DFT results

We ran HSE06 on r²SCAN geometries on an O atom (bonded to 4 Zn; 3.56 Å from the defect) at interstitial H (charge -1; as a hydroxyl; nearest metals Zn at 2.6 Å, Zn at 2.6 Å, In at 2.7 Å, Ga at 2.8 Å and Ga at 3.1 Å) in low-density amorphous InGaZnO4 (4.75 g/cm³) (remark: such values missed their lab check; a learned potential made the glass; metals trap two of the electrons, and in HSE06 such forms are almost never as stable as charge +1) and found that its ¹⁷O C_Q is -1.84 MHz.
We ran r²SCAN with semicore states on an O atom (bonded to 3 Ga at 1.84 to 1.95 Å) (the higher in coupling of 2 such) in amorphous In-Ga oxide (In:Ga = 1:5) (defect-free, quenched sample 2) (remark: such values missed their lab check; a learned potential made the glass) and found that its ¹⁷O C_Q is 5.00 MHz.
When an O atom (bonded to 2 In and 1 Ga; 2.67 Å from the defect) at an O vacancy holding two H (charge +2; as one H on metal and a hydroxyl; the missing O was bonded to 3 In and 1 Ga; nearest metals Ga at 1.8 Å, In at 2.3 Å, In at 2.3 Å, In at 2.3 Å and In at 3.5 Å) in amorphous In-Ga-Zn oxide (In:Ga:Zn = 5:1:3) is calculated with DFT-r2SCAN (remark: such values missed their lab check; a learned potential made the glass), the ¹⁷O C_Q is 4.95 MHz and the electric field gradient asymmetry parameter is 0.51.
When an O atom (bonded to 3 In and 1 Zn; 3.78 Å from the defect) at an O vacancy (charge 0; the missing O was bonded to 4 In; nearest metals In at 1.7 Å, In at 2.1 Å, In at 2.2 Å, In at 2.4 Å and Ga at 3.4 Å) in a-InGaZnO (In:Ga:Zn = 3:1:2) is calculated with HSE06 on r²SCAN geometries (remark: such values missed their lab check; a learned potential made the glass; includes a lasting rearrangement of the glass), the ¹⁷O C_Q is -2.44 MHz.
When an O atom (bonded to 3 Ga; 2.80 Å from the defect) at interstitial H (charge -1; as a hydroxyl; nearest metals Ga at 2.4 Å, Ga at 2.4 Å, Zn at 2.9 Å, Ga at 2.9 Å and Ga at 3.3 Å) in a-Ga-Zn-O (cation ratio Ga:Zn = 5:1) is calculated with HSE06 on r²SCAN geometries (remark: such values missed their lab check; a learned potential made the glass; metals trap two of the electrons, and in HSE06 such forms are almost never as stable as charge +1), the ¹⁷O C_Q is 4.97 MHz.
When an O atom (bonded to 3 In and 1 Zn; 2.88 Å from the defect) at interstitial H (charge +1; as a hydroxyl; nearest metals Zn at 2.2 Å, In at 2.5 Å, In at 2.5 Å, Zn at 2.7 Å and In at 2.8 Å) in a-In-Zn-O (cation ratio In:Zn = 5:1) is calculated with DFT-r2SCAN (remark: such values missed their lab check; a learned potential made the glass), the ¹⁷O C_Q is 4.97 MHz and the electric field gradient asymmetry parameter is 0.40.
We ran DFT-r2SCAN on an O atom (bonded to 1 In and 2 Ga; 3.38 Å from the defect) at interstitial H (charge -1; as a hydroxyl; nearest metals Ga at 2.4 Å, In at 2.7 Å, In at 2.8 Å, Zn at 3.0 Å and In at 3.0 Å) in a-InGaZnO (In:Ga:Zn = 1:1:2) (remark: such values missed their lab check; a learned potential made the glass; it may ionize in a larger cell; metals trap two of the electrons, and in HSE06 such forms are almost never as stable as charge +1; includes a lasting rearrangement of the glass) and found that its ¹⁷O C_Q is 5.25 MHz and its electric field gradient asymmetry parameter is 0.51.
We ran HSE06 on r²SCAN geometries on an O atom (bonded to 3 In and 1 Ga at 1.99 to 2.58 Å) in a-InGaZnO (In:Ga:Zn = 10:1:1) (sample 3, generated by quenching, no defect introduced) (remark: such values missed their lab check; a learned potential made the glass) and found that its ¹⁷O C_Q is 2.57 MHz.
When an O atom (bonded to 1 In and 3 Zn; 3.03 Å from the defect) at an O vacancy (charge +2; the missing O was bonded to 1 Ga and 3 Zn; nearest metals Zn at 1.8 Å, Zn at 2.3 Å, Zn at 2.3 Å, Ga at 2.3 Å and Ga at 3.2 Å) in a-InGaZnO (In:Ga:Zn = 1:1:4) is calculated with DFT-r2SCAN (remark: such values missed their lab check; a learned potential made the glass; includes a lasting rearrangement of the glass), the ¹⁷O C_Q is 3.76 MHz and the electric field gradient asymmetry parameter is 0.65.
When an O atom (bonded to 1 In and 2 Ga; 3.54 Å from the defect) at an O vacancy holding one H (charge +1; as H on metal; the missing O was bonded to 1 In and 2 Ga; nearest metals Ga at 2.0 Å, In at 2.0 Å, Ga at 2.4 Å, Ga at 3.5 Å and Zn at 3.5 Å) in a-InGaZnO (In:Ga:Zn = 2:3:1) is calculated with LAK on r²SCAN geometries (remark: such values missed their lab check; a learned potential made the glass), the ¹⁷O C_Q is 3.18 MHz.
When an O atom (bonded to 3 Ga at 1.85 to 1.87 Å) in a-InGaZnO (In:Ga:Zn = 3:2:1) (sample 1, generated by quenching, no defect introduced) is calculated with HSE06 on r²SCAN geometries (remark: such values missed their lab check; a learned potential made the glass), the ¹⁷O C_Q is 4.95 MHz.
We ran HSE06 on r²SCAN geometries on an O atom (bonded to 1 In and 2 Ga at 1.87 to 2.21 Å) in amorphous In-Ga oxide (In:Ga = 1:2) (defect-free, quenched sample 2) (remark: such values missed their lab check; a learned potential made the glass) and found that its ¹⁷O C_Q is 4.40 MHz.
When an O atom (bonded to 1 In and 3 Zn at 1.96 to 2.14 Å) in a-InGaZnO (In:Ga:Zn = 2:1:3) (sample 1, generated by quenching, no defect introduced) is calculated with HSE06 on r²SCAN geometries (remark: such values missed their lab check; a learned potential made the glass), the ¹⁷O C_Q is -2.14 MHz.
We ran HSE06 on r²SCAN geometries on an O atom (bonded to 2 In, 1 Ga and 1 Zn at 1.82 to 2.34 Å) in a-InGaZnO (In:Ga:Zn = 1:4:1) (sample 1, generated by quenching, no defect introduced) (remark: such values missed their lab check; a learned potential made the glass) and found that its ¹⁷O C_Q is -3.97 MHz.
When an O atom (bonded to 1 In and 2 Ga; 3.76 Å from the defect) at interstitial H (charge -1; as a hydroxyl; nearest metals Ga at 2.7 Å, In at 2.7 Å, In at 2.8 Å, In at 2.9 Å and In at 3.1 Å) in amorphous In-Ga-Zn oxide (In:Ga:Zn = 2:2:1) is calculated with LAK on r²SCAN geometries (remark: such values missed their lab check; a learned potential made the glass; metals trap two of the electrons, and in HSE06 such forms are almost never as stable as charge +1), the ¹⁷O C_Q is 4.30 MHz.